Computed values

Hf$_{0.75}$Zr$_{0.25}$O$_2$ with the monoclinic P21/c structure, Ba acceptors on 3.12% of the cation sublattice, O-site vacancies (1.56%) providing charge compensation, fully relaxed, single Hf$_{23}$Zr$_8$BaO$_{63}$ SQS / r²SCAN+rVV10 / monoclinic angle 98.9 degrees / cell volume divided by the number of cation sites 34.68 Å³
monoclinic (P21/c) HfO2 with Ce on 12.5% of the cation sites, stress-free, one quasi-random Hf28Ce4O64 cell / r²SCAN+rVV10 / monoclinic angle 99.0 degrees / cell volume divided by the number of cation sites 35.36 Å³
monoclinic (P21/c) Hf$_{0.5}$Zr$_{0.5}$O$_2$ with La on 3.12% and Ga on 3.12% of cation sites and compensating vacancies on 1.56% of O sites, fully relaxed, single Hf$_{15}$Zr$_{15}$LaGaO$_{63}$ SQS / r²SCAN+rVV10 / monoclinic angle 98.8 degrees / cell volume divided by the number of cation sites 34.82 Å³
monoclinic (P21/c) HfO2 with Lu on 12.5% of the cation sites and Ta on 12.5% of the cation sites, stress-free, one quasi-random Hf24Lu4Ta4O64 cell / r²SCAN+rVV10 / monoclinic angle 99.2 degrees / cell volume divided by the number of cation sites 34.31 Å³
monoclinic (P21/c) ZrO2 with Ca on 6.25% of the cation sites and W on 6.25% of the cation sites, stress-free, one quasi-random Zr28Ca2W2O64 cell / r²SCAN+rVV10 / monoclinic angle 99.0 degrees / cell volume divided by the number of cation sites 35.01 Å³
monoclinic P21/c phase of HfO$_2$ with 3.12% of the O atoms removed for charge compensation and 6.25% of the cations replaced by Sr, layer by layer, in adjacent cation planes normal to the b axis of the ferroelectric phase, Hf$_{30}$Sr$_2$O$_{62}$ supercell, zero stress / r²SCAN+rVV10 / monoclinic angle 98.6 degrees / cell volume divided by the number of cation sites 34.81 Å³
monoclinic (P21/c) ZrO2 with Y on 12.5% of the cation sites and F on 6.25% of the anion sites, stress-free, one quasi-random Zr28Y4O60F4 cell / r²SCAN+rVV10 / monoclinic angle 99.2 degrees / cell volume divided by the number of cation sites 35.92 Å³
Al-doped monoclinic HfO$_2$ (P21/c) with 6.25% of cation sites doped, charge-compensating O vacancies on 1.56% of O sites and uncompensated O vacancies on a further 1.56%, fully relaxed, single Hf$_{30}$Al$_2$O$_{62}$ SQS / r²SCAN+rVV10 / monoclinic angle 99.2 degrees / cell volume divided by the number of cation sites 33.94 Å³
Hf$_{0.5}$Zr$_{0.5}$O$_2$ with the monoclinic P21/c structure, Y acceptors on 6.25% of the cation sublattice, O-site vacancies (1.56%) providing charge compensation, fully relaxed, single Hf$_{15}$Zr$_{15}$Y$_2$O$_{63}$ SQS / r²SCAN+rVV10 / monoclinic angle 99.3 degrees / cell volume divided by the number of cation sites 35.15 Å³
m-ZrO$_2$ (P21/c) with Ce on 12.5% of cation sites, dopants filling adjacent cation planes in turn normal to the polar-phase b axis, Zr$_{28}$Ce$_4$O$_{64}$ supercell, zero stress / r²SCAN+rVV10 / monoclinic angle 98.5 degrees / cell volume divided by the number of cation sites 35.84 Å³
monoclinic (P21/c) Hf$_{0.5}$Zr$_{0.5}$O$_2$ with Al on 12.5% and Ti on 6.25% of cation sites and compensating vacancies on 3.12% of O sites, fully relaxed, single Hf$_{13}$Zr$_{13}$Al$_4$Ti$_2$O$_{62}$ SQS / r²SCAN+rVV10 / monoclinic angle 98.9 degrees / cell volume divided by the number of cation sites 33.65 Å³
monoclinic (P21/c) Hf0.5Zr0.5O2 with Ni on 6.25% of the cation sites and compensating vacancies on 3.12% of the O sites, stress-free, one quasi-random Hf15Zr15Ni2O62 cell / r²SCAN+rVV10 / monoclinic angle 99.4 degrees / cell volume divided by the number of cation sites 34.53 Å³ / net spin moment per supercell from a spin-parallel start 4 μ_B
La-Ta co-doped m-ZrO$_2$ (P21/c), 6.25 cat% La and 6.25 cat% Ta, fully relaxed, single Zr$_{28}$La$_2$Ta$_2$O$_{64}$ SQS / r²SCAN+rVV10 / monoclinic angle 98.7 degrees / cell volume divided by the number of cation sites 35.51 Å³
HfO$_2$ with the monoclinic P21/c structure, Sc acceptors on 6.25% of the cation sublattice, O-site vacancies (1.56%) providing charge compensation, Hf$_{30}$Sc$_2$O$_{63}$ SQS supercell, one configuration, matched to the polar phase's (001) plane at -3% biaxial strain, own lowest-energy orientation / r²SCAN+rVV10 / monoclinic angle 97.7 degrees / cell volume divided by the number of cation sites 32.87 Å³ / (σ$_{xx}$ + σ$_{yy}$)/2 with z along the plane normal, tensile positive -14.8 GPa
monoclinic (P21/c) ZrO2 with uncompensated vacancies on 1.56% of the O sites, clamped to the polar phase's (001) plane at -2% biaxial strain, in its own lowest orientation, Zr32O63 cell / r²SCAN+rVV10 / monoclinic angle 97.8 degrees / cell volume divided by the number of cation sites 33.93 Å³ / (σ$_{xx}$ + σ$_{yy}$)/2 with z along the plane normal, tensile positive -9.5 GPa
monoclinic (P21/c) HfO$_2$:Zr, 75% cation substitution, dopants in successive adjacent cation planes perpendicular to the polar phase's c direction, Zr$_{24}$Hf$_8$O$_{64}$ supercell, zero stress / r²SCAN+rVV10 / monoclinic angle 99.2 degrees / cell volume divided by the number of cation sites 34.83 Å³
monoclinic (P21/c) HfO2 with La on 6.25% of the cation sites, Al on 6.25% of the cation sites and compensating vacancies on 3.12% of the O sites, stress-free, one quasi-random Hf28La2Al2O62 cell / r²SCAN+rVV10 / monoclinic angle 98.1 degrees / cell volume divided by the number of cation sites 34.43 Å³
monoclinic P21/c phase of ZrO$_2$ with 3.12% of the O atoms removed for charge compensation and 12.5% of the cations replaced by La, layer by layer, in adjacent cation planes normal to the b axis of the ferroelectric phase, Zr$_{28}$La$_4$O$_{62}$ supercell, zero stress / r²SCAN+rVV10 / monoclinic angle 97.3 degrees / cell volume divided by the number of cation sites 36.25 Å³
HfO$_2$ with the monoclinic P21/c structure, Ba acceptors on 3.12% of the cation sublattice, O-site vacancies (1.56%) providing charge compensation, fully relaxed, single Hf$_{31}$BaO$_{63}$ SQS / r²SCAN+rVV10 / monoclinic angle 99.0 degrees / cell volume divided by the number of cation sites 34.49 Å³
monoclinic (P21/c) Hf$_{0.5}$Zr$_{0.5}$O$_2$ with Gd on 6.25% and Ge on 3.12% of cation sites and compensating vacancies on 1.56% of O sites, fully relaxed, single Zr$_{15}$Hf$_{14}$Gd$_2$GeO$_{63}$ SQS / r²SCAN+rVV10 / monoclinic angle 99.3 degrees / cell volume divided by the number of cation sites 35.10 Å³
ZrO$_2$ with the monoclinic P21/c structure, Mn acceptors on 3.12% of the cation sublattice, O-site vacancies (1.56%) providing charge compensation, fully relaxed, single Zr$_{31}$MnO$_{63}$ SQS / r²SCAN+rVV10 / monoclinic angle 99.2 degrees / cell volume divided by the number of cation sites 35.09 Å³ / net spin moment per supercell from a spin-parallel start 5 μ_B
P21/c ZrO$_2$, epitaxially strained to the (001) plane of the polar phase at -1% biaxial strain, in its own lowest-energy orientation / r²SCAN+rVV10 / monoclinic angle 98.2 degrees / cell volume divided by the number of cation sites 34.37 Å³ / (σ$_{xx}$ + σ$_{yy}$)/2 with z along the plane normal, tensile positive -5.1 GPa
Y-Ta co-doped m-ZrO$_2$ (P21/c), 12.5 cat% Y and 12.5 cat% Ta, fully relaxed, single Zr$_{24}$Y$_4$Ta$_4$O$_{64}$ SQS / r²SCAN+rVV10 / monoclinic angle 98.9 degrees / cell volume divided by the number of cation sites 35.13 Å³
monoclinic (P21/c) Hf$_{0.5}$Zr$_{0.5}$O$_2$ with Al on 12.5% and Ce on 6.25% of cation sites and compensating vacancies on 3.12% of O sites, fully relaxed, single Hf$_{13}$Zr$_{13}$Al$_4$Ce$_2$O$_{62}$ SQS / r²SCAN+rVV10 / monoclinic angle 98.9 degrees / cell volume divided by the number of cation sites 34.30 Å³
La-Ta co-doped m-HfO$_2$ (P21/c), 3.12 cat% La and 3.12 cat% Ta, fully relaxed, single Hf$_{30}$LaTaO$_{64}$ SQS / r²SCAN+rVV10 / monoclinic angle 99.0 degrees / cell volume divided by the number of cation sites 34.50 Å³
Hf$_{0.5}$Zr$_{0.5}$O$_2$ with the monoclinic P21/c structure, Yb acceptors on 12.5% of the cation sublattice, O-site vacancies (3.12%) providing charge compensation, fully relaxed, single Hf$_{14}$Zr$_{14}$Yb$_4$O$_{62}$ SQS / r²SCAN+rVV10 / monoclinic angle 99.3 degrees / cell volume divided by the number of cation sites 35.29 Å³
monoclinic (P21/c) Hf0.75Zr0.25O2 with Al on 12.5% of the cation sites and compensating vacancies on 3.12% of the O sites, stress-free, one quasi-random Hf21Zr7Al4O62 cell / r²SCAN+rVV10 / monoclinic angle 98.7 degrees / cell volume divided by the number of cation sites 33.97 Å³
Al-Nb co-doped m-ZrO$_2$ (P21/c), 12.5 cat% Al and 12.5 cat% Nb, fully relaxed, single Zr$_{24}$Al$_4$Nb$_4$O$_{64}$ SQS / r²SCAN+rVV10 / monoclinic angle 98.2 degrees / cell volume divided by the number of cation sites 33.94 Å³
HfO$_2$ with the monoclinic P21/c structure, Gd acceptors on 12.5% of the cation sublattice, O-site vacancies (3.12%) providing charge compensation, fully relaxed, single Hf$_{28}$Gd$_4$O$_{62}$ SQS / r²SCAN+rVV10 / monoclinic angle 98.8 degrees / cell volume divided by the number of cation sites 35.13 Å³
m-phase ZrO$_2$ (P21/c), Si dopant at 3.12% of cation sites, non-charge-compensated O vacancies at 1.56% of O sites, fully relaxed, single Zr$_{31}$SiO$_{63}$ SQS / r²SCAN+rVV10 / monoclinic angle 99.2 degrees / cell volume divided by the number of cation sites 34.94 Å³
monoclinic (P21/c) HfO2 with Ce on 6.25% of the cation sites, with the dopants filling adjacent cation planes in turn, normal to the polar phase's b axis, stress-free, Hf30Ce2O64 cell / r²SCAN+rVV10 / monoclinic angle 99.0 degrees / cell volume divided by the number of cation sites 34.71 Å³
ZrO$_2$ with the monoclinic P21/c structure, Er acceptors on 12.5% of the cation sublattice, O-site vacancies (3.12%) providing charge compensation, fully relaxed, single Zr$_{28}$Er$_4$O$_{62}$ SQS / r²SCAN+rVV10 / monoclinic angle 98.9 degrees / cell volume divided by the number of cation sites 35.63 Å³